Computed values

1. Sc-Pt-Pd-In compound ScPtPdIn (F-43m): DFT-r2SCAN a-axis length 6.535 Å, ρ_calc 10.98 g/cm^3, mean nearest-neighbour distance 2.830 Å, closest atom–atom distance 2.830 Å
2. Sr2Pt3Ga4Sn (P-4m2): DFT-r2SCAN a-axis length 4.361 Å, lattice constant c 10.88 Å